| compound | symmetry | case | theory | calculated smallest direct gap [eV] |
|---|---|---|---|---|
| TlCdSbCl₆(112̄0) surface | P312 | 6.8 Å film | HSEsol | 4.548 |
| CdSn₅Se₆ | C2/m | - | HISS | 0.499 |
| rutile PbO₂(110) surface | - | 14.1 Å film | HSEsol | 0.707 |
| GaAl₂AsSb₂(100) surface | I4̄m2 | 8.5 Å film | GGA-PBEsol | 0.802 |